DFT results

Within HSE06 hybrid DFT, polar Pca2₁ Hf0.5Zr0.5O2 containing Mg on 9.38% of cation sites together with compensating O-site vacancies on 4.69% of O sites (zero stress, one Zr15Hf14Mg3O61 special quasirandom structure (SQS)) is found to have a direction-averaged clamped-strain static permittivity of 24.6, a long-axis (a) static dielectric constant, strain-clamped of 19.7, a clamped static relative permittivity along b of 24.3 and a static dielectric constant parallel to the polarization axis c at constant strain of 29.8.
Within r2SCAN meta-GGA, Mg-doped polar orthorhombic (Pca2_1) Hf0.5Zr0.5O2 with Mg on 3.12% of cation sites, compensating vacancies on 1.56% and uncompensated vacancies on 3.12% of the O sites (zero stress, one Zr16Hf15MgO61 special quasirandom structure (SQS)) (remark: not checked against measurements) is found to have a direction-averaged clamped-strain static permittivity of 24.7, a direction-averaged optical permittivity of 5.14, a long-axis (a) static dielectric constant, strain-clamped of 21.0, a clamped static relative permittivity along b of 26.3 and a static dielectric constant parallel to the polarization axis c at constant strain of 26.9.